Simulation summary

Calculations on substitutional C on the Si site near the Al2O3/4H-SiC(0001) interface (distance 3.4 Å into the 4H-SiC layer from interface 1, 4H-SiC Si-face (0001) / Al2O3, site with 4 bonds to C) with TASK (remark: one site in one model; one charge is only metastable; the same calculation in HSE06 missed its lab check) yield a thermodynamic charge-state transition energy (+1/0) measured from the valence band top of 4H-SiC of -0.56 eV, a thermodynamic charge-state transition energy (0/-1) measured from the valence band top of 4H-SiC of 3.34 eV and a thermodynamic charge-state transition energy (0/-2) measured from the valence band top of 4H-SiC of 3.09 eV.